{"formula": "ordered In0.75Ga0.25Se0.5S0.5", "sg": "Pm", "case": "freestanding sheet, 2-layer stack", "xc": "r²SCAN+D3(BJ)", "avg. NN distance rNN [Å]": 2.492, "z_max − z_min of the atomic positions [Å]": 13.55, "average layer-to-layer distance [Å]": 8.248}
{"formula": "YNi2Ga", "case": "(11-20) film, about 12 Å thick (on the ordered crystal's own axes), with Sn for the outermost Ga", "xc": "DFT (PBEsol)", "avg. NN distance rNN [Å]": 2.474, "z_max − z_min of the atomic positions [Å]": 10.83, "shortest interatomic distance between a substituted site and the remainder of the film [Å]": 2.505}
{"formula": "EuCuGa3", "sg": "I4mm", "case": "(100) facet, slab thickness = 4.2 Å", "xc": "DFT (PBEsol)", "remark": "not the ground state", "avg. NN distance rNN [Å]": 2.584, "height difference between the highest and lowest nuclei in the film [Å]": 2.417, "shortest nearest-neighbor distance [Å]": 2.450}
{"formula": "LaRuPdSi2", "sg": "I-4m2", "case": "(100) facet, slab thickness = 10.3 Å", "xc": "DFT (r2SCAN)", "avg. NN distance rNN [Å]": 2.504, "height difference between the highest and lowest nuclei in the film [Å]": 8.813, "shortest nearest-neighbor distance [Å]": 2.314}